First-principles data

* RbMgAuSe2 (space group Cmme), with the lattice vectors of RbMgAuTe2: GW (G₀W₀@PBE) computed smallest direct gap 2.952 eV